{"formula": "CrTe₅", "sg": "Cmcm, No. 63", "xc": "rVV10", "density of electronic states g(E) within roughly 0.4 eV on either side of the Fermi level [states/eV per atom]": 0.501, "DOS spin polarization near E_F [%]": 51.89, "maximum spin magnetic moment on a single atom [μB]": 2.402}
{"formula": "stannite CdCu₂SiTe₄", "case": "-4.5% equibiaxial strain in (100), other strain components zero", "xc": "DFT-r2SCAN", "elastic strain energy [meV atom⁻¹]": 47.16, "average in-plane stress (tensile positive) [GPa]": -6.565}
{"formula": "MoHfN₂", "sg": "P-6m2, No. 187", "case": "biaxial ε_∥ = -1.5%, (10-10) plane", "xc": "PET-MAD-S 1.6 (machine-learned potential)", "elastic strain energy [meV atom⁻¹]": 6.527, "average in-plane stress (tensile positive) [GPa]": -6.658}
{"formula": "Ti4IrAu", "sg": "P4/mmm", "xc": "OFR2", "remark": "doubtful: the average over energy may be far from the value at the Fermi level itself, and can even change the other way", "density of electronic states g(E) within roughly 0.2 eV on either side of the Fermi level [states/eV per atom]": 0.487}
{"formula": "SnGeC₄", "sg": "P-3m1, No. 164", "xc": "MS1", "ΔH_f [eV/atom]": 0.7}
{"formula": "NiCsBr₃", "sg": "P6₃/mmc, No. 194", "xc": "mBEEF", "magnetic moment per atom [μ_B/atom]": 0.4}
{"formula": "Ag₄Au₄Si", "sg": "I4/mmm, No. 139", "xc": "OFR2", "density of electronic states g(E) within roughly 0.2 eV on either side of the Fermi level [states/eV per atom]": 0.282}
{"formula": "BaKP", "sg": "F-43m, No. 216", "xc": "GW (G0W0 from r2SCAN)", "theoretical band-gap energy [eV]": 2.0}
{"formula": "SnSeTe", "sg": "I2₁2₁2₁, No. 24", "xc": "GW (G0W0 from PBEsol)", "theoretical band-gap energy [eV]": 1.9}
{"formula": "Ag₂ScNaCl₆", "sg": "R3, No. 146", "case": "under 6 GPa", "xc": "DFT-r2SCAN", "theoretical band-gap energy [eV]": 3.2}
{"formula": "C6H9N3Te2", "sg": "P21", "xc": "PET-MAD-S 1.6+D3(BJ) (machine-learned potential)", "volume per atom [Å^3/atom]": 12}
{"formula": "alpha-N", "sg": "Pa-3", "xc": "vdW-DF", "relative energy vs. the P63/mmc polymorph [meV atom⁻¹]": -7.97}
{"formula": "AlCrAc₂O₆", "sg": "P4/mmm, No. 123", "xc": "DFT-r2SCAN", "remark": "not the ground state", "magnetic moment per atom [μ_B/atom]": 0.3}
{"formula": "cubic CaTiO3", "sg": "Pm-3m", "xc": "TASK", "median optical transition energy E_med [eV]": 7.058}
{"formula": "CoRuSi₄", "sg": "R-3m, No. 166", "case": "under 20 GPa", "xc": "PET-OMat-S (machine-learned potential)", "volume per atom [Å^3/atom]": 13}
{"formula": "Au2PSe", "sg": "R-3m", "xc": "HISS", "density of electronic states g(E) within roughly 0.2 eV on either side of the Fermi level [states/eV per atom]": 0.348, "⟨v_F⟩ [10⁵ m/s]": 9.024}